Calculated properties

Compound	Symmetry	Functional	Mean interband ε″ (800–2500 nm)
Ca2MgIr4P3	P-4m2	r²SCAN	31
ordered Mg<sub>0.25</sub>Zn<sub>0.75</sub>Au	#123	r²SCAN	19
YAuAl<sub>3</sub>	#62	r²SCAN	35
Pt<sub>2</sub>Au<sub>7</sub>	#189	r²SCAN	32
YAlGe	#187	r²SCAN	41
NiV<sub>2</sub>Se<sub>6</sub>	#12	r2SCAN+rVV10	13
Ca<sub>3</sub>Pt<sub>8</sub>In	#160	r²SCAN	41
Pd<sub>8</sub>Zn<sub>2</sub>In	#71	r²SCAN	40
Y<sub>5</sub>CTe<sub>4</sub>	#79	r2SCAN+rVV10	6.2
Ti4CO	I41md	r²SCAN	28
Sc<sub>8</sub>Ru<sub>2</sub>Zn	#44	r²SCAN	29
TiPtP	P-62m	r²SCAN	30
Ti<sub>5</sub>NiZn<sub>4</sub>	#123	r²SCAN	29
BaInSn3	Cmcm	r²SCAN	18
Sc<sub>2</sub>ZrAs<sub>2</sub>	#127	r²SCAN	23
NbFeP	#62	r²SCAN	35